First-principles data

Q: What does r2SCAN+rVV10 give for CsAsTe2 (P21/c)?
A: The elongation of the equilibrium shape is 1.05, the flatness of the equilibrium shape is 1.148, the share of the equilibrium shape on its main form of face is 35 %, the mean surface energy of the equilibrium shape is 0.21 J/m², the formation energy of a 5 nm particle is -0.493 eV per atom and the sphericity of the equilibrium shape is 0.92.

Q: What does r²SCAN give for CaLa2S2F4 (I4/mmm)?
A: The elongation of the equilibrium shape is 1, the flatness of the equilibrium shape is 1.374, the share of the equilibrium shape on its main form of face is 44 %, the mean surface energy of the equilibrium shape is 0.70 J/m², the formation energy of a 5 nm particle is -3.618 eV per atom and the sphericity of the equilibrium shape is 0.92.